Calculated properties

Compound & Method & Remark & Common logarithm of an upper bound on the high-pressure-limit reaction probability per collision at 100 °C & Common logarithm of an upper bound on the high-pressure-limit reaction probability per collision at 200 °C & Common logarithm of an upper bound on the high-pressure-limit reaction probability per collision at 300 °C & Common logarithm of an upper bound on the high-pressure-limit reaction probability per collision at 400 °C \\
\hline
reaction of Ga(CH₃O)₂F with CH₃OH to form Ga(CH₃O)₃ and HF in the gas phase & collision-limit rate theory on ωB97M-V//ωB97X-D3(BJ) & this method missed its lab check on rates; no saddle was found, and the real rate may be far lower & -4.9 & -4.1 & -3.6 & -3.2 \\
gas-phase abstraction Si(CH3)3(N(CH3)2) + Br → Si(CH2)(CH3)2(N(CH3)2) + HBr & collision-limit rate theory on ωB97M-V//ωB97X-D3(BJ) & no saddle was found, and the real rate may be far lower & -7.6 & -5.6 & -4.3 & -3.4 \\
gas-phase ligand-exchange reaction AlH(CH₃)Cl + AlH₃ → AlH₂Cl + AlH₂(CH₃) & ωB97M-V//ωB97X-D3(BJ) & not checked against measurements; no saddle was found, and the real rate may be far lower; the pair may be trapped as a complex & -0.5 & -0.4 & -0.3 & -0.3 \\
the gas-phase ligand exchange TiHI3 + AlH3 → TiH2I2 + AlH2I & collision-limit rate theory on ωB97M-V//ωB97X-D3(BJ) & not checked against measurements; no saddle was found, and the real rate may be far lower; the pair may be trapped as a complex & -2.8 & -1.9 & -1.3 & -0.8 \\